{"formula": "Nb2O5-TiO2-Ta2O5 glass (molar ratio 41.6:54:4.4)", "xc": "r2SCAN+rVV10", "remark": "a learned potential made the glass", "harmonic heat capacity (100 K) [J/(g K)]": 0.201, "harmonic heat capacity (150 K) [J/(g K)]": 0.312, "harmonic heat capacity (200 K) [J/(g K)]": 0.398, "harmonic heat capacity (250 K) [J/(g K)]": 0.464, "harmonic heat capacity (300 K) [J/(g K)]": 0.512, "harmonic heat capacity (400 K) [J/(g K)]": 0.576}
{"formula": "glassy Fe52Co28Zr20", "xc": "r2SCAN", "remark": "a learned potential made the glass; some cells are partly ordered", "harmonic heat capacity (500 K) [J/(g K)]": 0.381, "harmonic heat capacity (600 K) [J/(g K)]": 0.384}
{"formula": "Ga2O3-Bi2O3-TeO2 glass (molar ratio 30.2:28.6:41.3)", "xc": "r2SCAN+rVV10", "remark": "a learned potential made the glass", "density [g/cm³]": 6.60}
{"formula": "amorphous Si4O5N2", "case": "Co on Si's site, mean over sites", "xc": "HSE06", "remark": "this method missed its lab check in oxides; a learned potential made the glass; HSE06 spreads holes too much in silica; only 2 of 6 sites gave a value", "vertical level above valence band (charge +1 to 0) [eV]": 1.35, "vertical level below conduction band (charge +1 to 0) [eV]": 4.30}